compound; case; functional; remark; segregation energy from the film's middle (negative if favorable) [eV per Al]
a free-standing (-111) film of 6 cation layers cut from monoclinic (P21/c) ZrO2; with 2 H2O taken up on each face, doped with 2 Al for Zr and 1 O vacancy per 44 Å² cell, dopants in the second cation layer; PBEsol on r2SCAN+rVV10 geometries; the same calculation in r2SCAN+rVV10 missed its lab check; -0.408